Q: What does ωB97M-V//PBE0-D3(BJ) give for the gas-phase reaction SiMe3(NHSiMe3) + HF → SiMe2F(NHSiMe3) + CH4 (remark: not checked against measurements; the barrier from the reactants' complex may be much higher)?
A: The single-step enthalpy barrier at 298 K from separated reactants is 119.6 kJ mol⁻¹, the apparent Gibbs free energy barrier of the single step at 298 K and 1 bar, relative to infinitely separated reactants is 166 kJ mol⁻¹, the apparent Gibbs free energy barrier of the single step at 500 K and 1 bar, relative to infinitely separated reactants is 198 kJ mol⁻¹ and the apparent Gibbs free energy barrier of the single step at 700 K and 1 bar, relative to infinitely separated reactants is 230 kJ mol⁻¹.

Task: estimate the LAK on r2SCAN geometries result for an O atom (bonded to 1 In, 1 Ga and 1 Zn at 1.84 to 2.07 Å) in amorphous In-Ga-Zn oxide (In:Ga:Zn = 1:3:2) (defect-free, quenched sample 4) (remark: such values missed their lab check; a learned potential made the glass).
Answer: ¹⁷O quadrupole coupling constant (C_Q) 4.61 MHz

Task: estimate the DFT (r2SCAN) result for an O atom (bonded to 2 In and 2 Zn; 3.39 Å from the defect) at an O vacancy holding one H (charge +1; as H on metal; the missing O was bonded to 3 In and 1 Zn; nearest metals In at 1.9 Å, Zn at 2.0 Å, In at 2.5 Å, In at 3.1 Å and Zn at 3.5 Å) in amorphous In-Ga-Zn oxide (In:Ga:Zn = 4:2:3) (remark: not checked against measurements; a learned potential made the glass; without the cell's charged background, about 0.2 eV higher per unit of positive charge; with the core hole its sign may differ).
Answer: O 1s binding energy shift without final-state effects, relative to the O average in the defect-free film 0.32 eV and initial-state chemical shift of the O 1s XPS binding energy from the same atom's defect-free value -0.06 eV

Q: What does RPBE on rescaled r2SCAN geometries give for the V_Sc–I complex in Al3Sc intermetallic (space group No. 221) (I coordinated by 3 Sc and 9 Al, one Al displaced from its site onto the Sc sublattice, vacancy formation energy included, I from HI with H2 as by-product, removed Sc referenced to elemental Sc) (remark: not checked against measurements)?
A: The solution energy without ZPE correction is 5.27 eV and the ΔE_sol (with r2SCAN ZPE correction) is 5.28 eV.

Task: estimate the DFT (r2SCAN) result for an O atom (bonded to 1 In, 1 Ga and 2 Zn; to 2 In and 2 Zn without the defect; 3.71 Å from the defect) at an O vacancy holding one H (charge -1; as H on metal; the missing O was bonded to 2 In, 1 Ga and 1 Zn; nearest metals In at 2.1 Å, Ga at 2.1 Å, Zn at 2.2 Å, In at 2.3 Å and Zn at 3.3 Å) in InGaZnO4 with an amorphous structure (remark: such values missed their lab check; a learned potential made the glass; it may ionize in a larger cell; metals trap two of the electrons, and in HSE06 such forms are almost never as stable as charge +1).
Answer: ¹⁷O quadrupole coupling constant (C_Q) -1.89 MHz and ηQ 0.77

Task: estimate the DFT (PBEsol) result for the band of the antisymmetric Si-H stretch of SiH2 bonded to Si (mixed with the Si-H stretch of SiH2 bonded to Ge and Si; one mode per cell) at the reacting site after the step Si2H6(g) → Si2H5* + H* (at the two atoms of one dimer (bare Si and bare Ge)) on clean Si(001)-2×1 (2.4 nm² cell) (remark: the product may have lower forms).
Answer: harmonic frequency 2136 cm-1

Q: What does hybrid DFT (HSE06) give for the point defect C(Al) in YAG (Y3Al5O12) (space group No. 230) (Wyckoff 24d, CN = 4 (O), d_avg = 1.77 Å) (remark: a further charge may be stable; this method missed its lab check)?
A: The maximum stable charge state is 1 e and the lowest stable charge state is -1 e.

Task: estimate the ωB97M-V//r2SCAN+rVV10 result for the etch reaction AlF3(s) + 2 CH3CN(g) → AlF3(CH3CN)2(g) of bulk AlF3 (space group R-3c) (remark: only r2SCAN+rVV10 has a lab check's verdict).
Answer: net reaction energy per atom removed 1.43 eV

Q: What does PBE0-D3(BJ) give for gaseous B(NEtMe)3?
A: The molecular dipole moment is 0.03 D, the highest occupied molecular orbital (HOMO) energy is -5.83 eV, the calculated energy difference between the LUMO and the HOMO is 5.58 eV, the zero-point correction is 891.3 kJ mol⁻¹, the S⦵(298 K) is 534 J/(mol K) and the wavenumber of the strongest IR-active mode in the harmonic approximation is 1467 cm-1.

Task: estimate the RPBE//rev-vdW-DF2 result for AlB2-type HfB2 (space group No. 191) (remark: not checked against measurements).
Answer: free energy of formation at 200 °C from harmonic phonons -0.969 eV/atom, free energy of formation at 300 °C from harmonic phonons -0.965 eV/atom and free energy of formation at 400 °C from harmonic phonons -0.961 eV/atom

Task: estimate the transition-state theory on optB88-vdW//r2SCAN+rVV10 result for the reaction MoCl5 → MoCl5* (in which the surface's Si-N bond parts) on NH2/NH-terminated amorphous Si3N4 (4.3 NH2/nm², 4.3 NH/nm²) (1.16 nm² surface unit cell, gas-phase pressure of 10 Pa) (remark: r2SCAN+rVV10 missed its lab check on sticking probabilities; includes a surface proton's move; its edge-sharing tetrahedra may be unusually reactive; one patch of a glass that a learned potential made; the slab has a lower form; with estimated vibrations).
Answer: log k (base 10, k in s⁻¹) for the surface reaction from the adsorbed state at 250 °C 0.4

Q: What does ωB97M-V//r2SCAN+rVV10 give for the reaction O-H* + SiH3(NSi2H6) → O-SiH2(NSi2H6)* + H2 on methylated amorphous SiO2 (a model of SiOCH), with 2.8 Si-CH3 and 1.4 OH per nm² (1.45 nm² cell) (remark: r2SCAN+rVV10 missed its lab check on barriers; one patch of a glass that a learned potential made; the slab may have a lower form)?
A: The activation barrier relative to the adsorbed state is 1.58 eV and the saddle-point energy relative to the isolated reactants is 0.95 eV.

Q: What does rev-vdW-DF2 give for Mo(321) with adsorbed MoO2I2?
A: The shortest Mo(adsorbate)–Mo(surface) bond length is 2.59 Å, the shortest I–Mo bond length between adsorbate and surface is 2.82 Å, the shortest O–Mo bond length between adsorbate and surface is 1.98 Å, the longest Mo-I bond length in the adsorbate is 3.11 Å and the longest Mo-O bond length in the adsorbate is 2.12 Å.

Task: estimate the transition-state theory on optB88-vdW//r2SCAN+rVV10 result for the reaction SiMe3(NMe2) → SiMe3* + NMe2* (with further changes of bonds; SiMe3(NMe2) = (dimethylamino)trimethylsilane) on hydroxylated monoclinic HfO2(-111), with 2.3 terminal OH and 2.3 bridging OH per nm² (1.31 nm² cell, gas at 10 Pa) (remark: r2SCAN+rVV10 missed its lab check on sticking probabilities; a lower path may exist; other bonds change too; with estimated vibrations).
Answer: log10 of the net rate per site in s⁻¹ at 150 °C, for this reaction in the absence of competing ones -4.8, log10 of the net rate per site in s⁻¹ at 250 °C, for this reaction in the absence of competing ones -4.5, log10 of the net rate per site in s⁻¹ at 350 °C, for this reaction in the absence of competing ones -4.3 and log10 of the net rate per site in s⁻¹ at 450 °C, for this reaction in the absence of competing ones -4.1

Task: estimate the HISS result for interstitial O in amorphous In-Ga oxide (In:Ga = 1:1) (at a site where it rests at charge 0 as a peroxide ion, with O bonded to In at 2.24 Å, In at 2.39 Å, In at 2.63 Å, and O bonded to In at 2.13 Å, In at 2.17 Å, Ga at 2.34 Å) (remark: a learned potential made the glass; not checked against measurements, and a related check on crystals missed; one site in one model).
Answer: (0/2-) thermodynamic transition level below the conduction band edge 1.46 eV and (0/2-) thermodynamic transition level above the valence band edge 2.11 eV

Q: What does PBE0-D3(BJ)//ωB97X-D3(BJ) give for the gas-phase dissociation AuMe3 → AuMe2 + CH3 (remark: not checked against measurements)?
A: The BDE(0 K) is 1.69 eV.

Q: What does HSE06 (relaxed in HSE06) give for chlorine interstitial (Cl_i) in a-In-Ga-Zn-O with In:Ga:Zn = 1:1:4 (site that at charge -1 holds Cl as chloride bridging three Zn cations at 2.39, 2.46 and 2.66 Å, Fermi energy at the conduction band bottom, half of one Cl2 molecule as reference) (remark: a learned potential made the glass; not checked against measurements; one site in one model)?
A: The formation energy of the defect in the -1 charge state is -0.83 eV.

Task: estimate the ωB97M-V/SMD//B3LYP-D4 with 12 explicit outer waters result for the [HfCl2(OH)3(H2O)]⁻ anion in water (six-coordinate octahedral, total spin 0).
Answer: sum of IAO charges on the outer-shell water molecules -0.20 e

Q: What does r2SCAN+rVV10 give for Ge-alloyed polar Pca2₁ ZrO2 with Ge on 6.25% of cation sites ((001) film, +1% biaxial strain, one Zr30Ge2O64 SQS)?
A: The unit-cell volume per cation site is 34.32 Å^3, the mean polar displacement of the anions from their fluorite sites is 0.218 Å and the average in-plane normal stress, (σ1 + σ2)/2, tension positive is 3.7 GPa.

Q: What does r2SCAN-D4//PBE0-D3(BJ) give for the gas-phase reaction SiMe3(OiPr) → SiMe3(OH) + propene (remark: not checked against measurements)?
A: The one-step activation enthalpy at 298 K is 236.3 kJ mol⁻¹.

Task: estimate the transition-state theory on optB88-vdW//r2SCAN+rVV10 result for MoO2Cl2 adsorbed on a full inhibitor layer of aniline (bound by aniline + OH* → C6H6N* + H2O; 4.5 per nm²) on a-Al2O3 with a surface OH coverage of 7.2 per nm² (1.11 nm² surface unit cell, gas-phase pressure of 10 Pa) (remark: not checked against measurements; one patch of a glass that a learned potential made; the slab has a lower form; with estimated vibrations).
Answer: log10 of the fractional coverage of physisorbed or chemisorbed intact molecules in equilibrium with the gas at 400 °C, not counting reactions -10.4

Task: estimate the ωB97M-V/SMD//B3LYP-D4 result for the first intermediate in the aqueous oxidation of the Ge-Si bond of GeH2(SiH3)-SiH3 (a cluster model of SiGe) by H2O2 with NH3 (3 further explicit waters, etchant at 1 mol/L, its parts already together, multistep oxidation; at this point: with the bond whole).
Answer: WBI(Ge–Si_leaving) 0.90, intrinsic atomic orbital (IAO) charge on the Ge center -0.01 e and IAO atomic charge on the departing Si atom 0.58 e

Q: What does PBE0-D3(BJ)//ωB97X-D3(BJ) give for the gas-phase dissociative ionization e⁻ + AlMe(NH2) → AlMe⁺ + NH2 + 2 e⁻ (remark: not checked against measurements)?
A: The thermodynamic energy threshold E_thr at 0 K is 10.67 eV.

Q: What does r2SCAN+rVV10 give for o-Hf0.5Zr0.5O2 (Pca2₁, polar) with 3.12% of O sites vacant and uncompensated (σ = 0, single SQS configuration, Hf16Zr16O62) (remark: not checked against measurements)?
A: The calculated band gap Eg (counting any defect levels) is 1.73 eV.

Q: What does RPBE give for vacancy-mediated W diffusion on the Nb sublattice in Nb (space group No. 229) (path: the lowest for long-range travel) (remark: an unconfirmed saddle)?
A: The activation energy for migration is 1.29 eV.

Q: What does DFT-LDA give for Ca-Zr co-doped wurtzite AlN with 16.7% Ca and 16.7% Zr on the cation sites ((0001) film, +2% biaxial strain, one Al32Ca8Zr8N48 SQS) (remark: not checked against measurements)?
A: The open-circuit longitudinal sound velocity along the c axis is 7.76 km/s.

Q: What does ωB97X-D3(BJ) give for gaseous Ru(SiH2Cl)(CH3)CpCl(CO)?
A: The μ is 5.40 D.

Q: What does DFT (PBEsol) give for the point defect Cl(i) in bixbyite In2O3 (most stable configuration on the diffusion path) (remark: a rival form or path lies close; not checked against measurements)?
A: The lowest eigenvalue of the elastic dipole tensor in charge state +1, with the Fermi level at the VBM (positive for lattice expansion) is 14.3 eV, the P2 (principal elastic dipole components ordered P1 ≤ P2 ≤ P3, positive = expansive), q = +1, EF = E_VBM is 19.7 eV and the largest principal value of the elastic dipole tensor in charge state +1 with the Fermi level at the VBM (positive for lattice expansion) is 27.1 eV.

Q: What does PBEsol (partly with r2SCAN force constants) + T-matrix and Boltzmann transport give for a vacancy on In's site in zinc-blende InP (space group F-43m) (charge -3, no free-carrier scattering, 1e20 defects/cm³, 300 K, relaxation-time approximation) (remark: the same calculation in r2SCAN missed its lab check on dopants that give free carriers; the defect's scattering is probably a little low; the change in the bonds probably reaches beyond the atoms calculated; from a small supercell, whose images affect the defect strongly; a lower structure may have been missed; this charge state may not be the stable one)?
A: The phonon frequency f_50 at 50% of the accumulated κph is 0.68 THz and the cutoff phonon mean free path for 50% accumulation of κ_lat is 570 nm.

Q: What does scalar-relativistic r2SCAN give for an isolated Ca⁰–Br⁰ atom pair (lowest-lying state found, unrestricted orbitals)?
A: The N↑ − N↓ at 0.6 Å separation is 1, the N↑ − N↓ at 0.7 Å separation is 1, the N↑ − N↓ at 0.8 Å separation is 1, the N↑ − N↓ at 0.9 Å separation is 1, the N↑ − N↓ at 1 Å separation is 3 and the N↑ − N↓ at 1.1 Å separation is 3.

Q: What does harmonic transition-state theory on rev-vdW-DF2 give for the reaction Ta(NH2)Br* → Ta(HBr)(NH)* on N-terminated ε-TaN(10-11) (remark: this method missed its lab check on barriers; only an estimate, as no saddle converged)?
A: The log₁₀ of the forward rate constant kf (s⁻¹) at 200 °C is -12.9, the log₁₀ of the forward rate constant kf (s⁻¹) at 300 °C is -8.1, the log₁₀ of the forward rate constant kf (s⁻¹) at 400 °C is -4.8 and the log10(k_rev/s⁻¹) at 300 °C is 8.7.

Task: estimate the HSE06 on r2SCAN geometries result for an O atom (bonded to 2 In and 2 Zn; 3.61 Å from the defect) at interstitial H (charge -1; as H on metal; nearest metals Zn at 1.7 Å, In at 1.9 Å, In at 2.6 Å, Zn at 2.7 Å and In at 3.0 Å) in In-Ga-Zn oxide (amorphous, 2:1:1 metal atomic ratio) (remark: such values missed their lab check; a learned potential made the glass; usually not the lowest form at this charge).
Answer: ¹⁷O quadrupole coupling constant (C_Q) 3.30 MHz